Within PET-OMat-S (machine-learned potential), WNiCuAl (P4mm) is found to have a lowest optical phonon frequency at Γ (imaginary shown as negative) of 135.0 1/cm.